Simulation summary

Formula & System & Functional & Remark & QCC C_Q for In-115 [MHz] \\
\hline
a-InGaZnO$_{4}$ at a low density of 5.53 g/cm³ & In atom (bonded to 6 O; 2.95 Å from the defect) at an O vacancy holding two H (charge +2; as one H on metal and a hydroxyl; the missing O was bonded to 3 In and 1 Ga; nearest metals Ga at 1.9 Å, In at 2.3 Å, In at 2.4 Å, In at 2.6 Å and In at 3.5 Å) & HSE06 on r2SCAN geometries & such values missed their lab check, which had only other elements; a learned potential made the glass; includes a lasting rearrangement of the glass & -85 \\